First-principles data

At the scalar-relativistic LDA level, a two-atom system of uncharged O and Ar in free space (lowest electronic state found, relative to the separate atoms) (remark: not checked against measurements) shows an interaction energy at a separation of 0.35 Å of 951.0 eV, an interaction energy at a separation of 0.4 Å of 687.3 eV, an interaction energy at a separation of 0.45 Å of 515.1 eV, an interaction energy at a separation of 0.5 Å of 395.4 eV, an interaction energy at a separation of 0.6 Å of 230.7 eV and an interaction energy at a separation of 0.7 Å of 128.9 eV.